Computed values

| Crystal | Case | Theory | Remark | Result |
|---|---|---|---|---|
| Si(111), with one H on each top Si atom | etch step (*Si)SiHCl2 + HF(g) + H2O(g) → *SiH + H2O(g) + SiHCl2F(g) (HF breaking the last Si-Si back bond, with H2O as the proton's relay), 1.15 nm² cell | transition-state theory on HSE06-D3(BJ)//r2SCAN+rVV10 with a ωB97M-V cluster correction | r2SCAN+rVV10 missed its lab check on barriers; a lower path may exist | log10 k (k in s⁻¹, reaction from the adsorbed state, 25 °C) -24.8; log10 k (k in s⁻¹, reaction from the adsorbed state, 250 °C) -9.7; log10 k (k in s⁻¹, reaction from the adsorbed state, 600 °C) -1.6 |
| α-cristobalite SiO2(101) with 4.9 single silanols per nm² | surface O atom (bonded to Si, and to Ru of the adsorbate; 0.3 Å below the adsorbate-free surface's top heavy atom) beside the adsorbed product of the step O-H* + Ru(EtCp)(dmpd) → O-Ru(dmpd)* + EtCpH (dmpd = 2,4-dimethylpentadienyl), coverage 0.61 per nm² | HSE06 ΔSCF on r2SCAN+rVV10 geometries | its lab check passed, but had no case like this; the product may have lower forms | O 1s core-level binding energy (CLBE, from the surface's pre-adsorption vacuum level, aligned to one measured peak) 535.65 eV; ΔBE(O 1s) vs. the substrate peak -2.30 eV |